Simulation summary

Crystal; Symmetry; Method; Remark; net spin moment [μB/atom]
Nb8Mn12Be3Zn; P2/m; DFT (r2SCAN); -; 0.00
Ga7Ge2; Pmma; DFT (r2SCAN); -; 0.00
Mg2Ti3; P-3m1; DFT (r2SCAN); -; 0.00
AlHf3N5; Pnma; DFT (r2SCAN); -; 0.00
AuTaSe; P-3; r2SCAN+rVV10; the magnetic order is undecided; 0.00
Ca4Cu3S5; P6_3/mmc; DFT (r2SCAN); -; 0.00
AlO(OH); Pmn21; DFT (r2SCAN); -; 0.00
Co6RhPt; Pmma; DFT (r2SCAN); -; 1.55